DFT results

According to r2SCAN+rVV10, VN(100)/single-layer MoTe₂ has an unrelaxed work of adhesion of 0.528 J m-2, a vertical distance between the monolayer and the surface of 3.23 Å, a WF of the contact of 3.79 eV and a vacuum level with the sheet relative to that without it of 0.259 eV.
According to r2SCAN+rVV10 with HSE06 band edges, a vertical WTeS/Mo₀.₂₅W₀.₇₅Se₂ heterostructure of monolayers (remark: this method failed a lab check: barrier for holes) has a VBO (Mo₀.₂₅W₀.₇₅Se₂ − WTeS) of 0.672 eV.
According to r2SCAN meta-GGA, Hf₃TaN (space group Pm-3m, no. 221) has a net magnetic moment μ of 0.00 Bohr magnetons per atom.
According to r2SCAN meta-GGA, Ta₃CoB₅ (space group P-62m, no. 189) has a bulk modulus B of 305 GPa.
At the r2SCAN+rVV10 with HSE06 band edges level, I4₁/amd BaCu₂O₂(112) covered by Fm-3m Na₂O(111) shows a VBO (Na₂O − BaCu₂O₂) of 0.0112 eV and a CBO (Na₂O − BaCu₂O₂) of 1.02 eV.
At the r2SCAN meta-GGA level, amorphous Al0.7Si0.3O0.37N0.86 on 4H-SiC (remark: a learned potential made the glass) shows a dielectric film density of 2.85 g/cm^3 and a gate dielectric optical permittivity ε_opt of 3.59.
At the an estimate of the branch point (r2SCAN+rVV10) level, SrCdSbF (space group P4/nmm, no. 129) shows a branch-point energy E_BP above the valence-band edge of -0.45 eV.
According to r2SCAN+rVV10, Fm-3m KF(100) on P63/mmc WS2(0001) has an ideal work of separation (W_sep) of 0.255 J m-2, a shortest interatomic distance across the interface of 3.33 Å and an interfacial dipole shift of -0.285 eV.
According to r2SCAN+rVV10, I4/mmm MoSi₂(101) deposited on P6₃mc AlN(0001)A, coincidence cell 2 (remark: this method failed a lab check: work of separation) has an ideal work of separation (W_sep) of 3.02 J m-2.
According to r2SCAN+rVV10, Fm-3m YP(100) deposited on Ia-3 In₂O₃(110) has a shortest interatomic distance across the interface of 2.16 Å and an interfacial dipole shift of -0.232 eV.
At the r2SCAN meta-GGA level, α-Zr₅Si₄ shows a volume per atom of 18.5 Å^3/atom.
At the r2SCAN meta-GGA level, Mo7C3 (space group P63) (partner: Zn(0001)) shows a W_adh with Zn(0001) (DFT, r²SCAN) of 2.94 J m-2 and a wetting ratio with the zinc (0001) surface calculated using the r²SCAN meta-GGA of 3.77.
According to r2SCAN+rVV10 with HSE06 band edges, an Ir(001) coating on bixbyite-structured Sc₂O₃(110) has a Φ_Bn of 2.74 eV.
According to r2SCAN+rVV10, Pnnm CaCl₂(010) deposited on C2/m BiSe₂(100) has an ideal work of separation (W_sep) of 0.446 J m-2, a shortest interatomic distance across the interface of 2.82 Å and an interfacial dipole shift of 0.601 eV.
According to r2SCAN+rVV10, a vertical ZrS₂/MoSSe heterostructure of monolayers has an interlayer adhesion energy of 15.7 meV/Å^2, a vertical distance between the layers of 3.43 Å and a dipole-induced potential step at the interface of 0.0973 eV.
At the r2SCAN+rVV10 level, P6₃mc AlN(10-10) deposited on I4/mmm Ca₄P₂O(001) shows an ideal work of separation (W_sep) of 1.13 J m-2, a shortest interatomic distance across the interface of 2.29 Å and an interfacial dipole shift of 1.14 eV.